{"compound": "amorphous SiO2 (4.1 OH/nm²)", "system": "etch step (*O)3Si(OH) + H2O(g) → (*O)2Si(OH)2 + *OH (H2O breaking the Si-O back bond), at one SiO₄ unit with initial-state Si–O distances of 1.59, 1.61, 1.64 and 1.65 Å, lateral cell area 1.45 nm²", "method": "rev-vdW-DF2//r2SCAN+rVV10", "remark": "r2SCAN+rVV10 missed its lab check on barriers; a higher saddle may lie on the way; one patch of a glass that a learned potential made; one site of one small amorphous model; the surface is metastable, as it has a lower form", "Ea from the adsorbed state [eV]": 1.57, "ETS relative to the separated reactants [eV]": 0.85, "backward reaction barrier [eV]": 1.92}
{"compound": "Si(110) surface with all other surface sites capped by H", "system": "reaction I* + H* → HI(g) (recombinative desorption) at two top atoms that surface each other across a trough (Si-I and Si-H), 1.25 nm² simulation cell", "method": "HSE06-D3(BJ)//r2SCAN+rVV10", "remark": "r2SCAN+rVV10 missed its lab check on barriers; no saddle was found", "forward activation energy [eV]": 3.32}
{"compound": "clean 2×1 two-atomic-layer Ge film on Si(001)", "system": "reaction Ge2H6(g) → GeH3* + GeH3* (dissociative adsorption; the two halves go to facing atoms of two dimer rows) at whichever two nearby dimer atoms give the lowest path (bare Ge and bare Ge), 2.36 nm² simulation cell", "method": "HSE06-D3(BJ)//r2SCAN+rVV10", "remark": "r2SCAN+rVV10 missed its lab check on barriers", "Ea from the adsorbed state [eV]": 0.63, "TS energy vs. separated reactants [eV]": -0.17, "backward reaction barrier [eV]": 1.41, "overall kinetic barrier (largest cumulative energy climb between any state and a later one) [eV]": 0.63}